Simulation summary

AlLiAs2O7 [C2]; PBEsol; ⟨d⟩ from the Al site to its 6 NNs: 1.902 Å
Al11W2Ti3 [P4mm]; EAM (force field); minimum optical phonon frequency ω_min at the Γ point (imaginary modes negative): 46.02 cm^-1
Sn3Ge3N8 [R-3m]; PBE; C33: 397.8 GPa; C44: 107.3 GPa; Poisson's ratio (Voigt–Reuss–Hill average): 0.220; Vickers hardness H_V from an empirical formula: 18.38 GPa; polycrystalline longitudinal sound velocity: 7.055 km s⁻¹; shear sound speed (polycrystalline): 4.225 km s⁻¹
In4ZnSiN6 [Cm]; SevenNet-0 (machine-learned potential); polycrystalline shear modulus in the Voigt-Reuss-Hill approximation: 55.82 GPa; Young's modulus (Voigt–Reuss–Hill average): 146.8 GPa
Pb3F5I [Cmc2_1], at 3 GPa; HSE06; theoretical minimum direct band gap: 4.572 eV
InAuAl2P4 [Pmm2]; r2SCAN; density of states N(E) averaged over approximately E_F ± 0.2 eV: 0.340 states/eV per atom
InAs [P6_3/mmc]; PBE; density of states N(E) averaged over approximately E_F ± 0.2 eV: 0.436 states/eV per atom; mean Fermi velocity ⟨v_F⟩: 7.455 10⁵ m/s; relative energy vs. the wurtzite polymorph: 230.9 meV atom⁻¹
ScYSi2O7 [C2], +1% biaxial strain in (001), no Poisson relaxation; PBE; average distance from each atom to its closest neighbor: 1.749 Å; shortest Sc–neighbor distance in the first coordination shell: 2.145 Å; longest Sc–neighbour distance in the first coordination sphere: 2.173 Å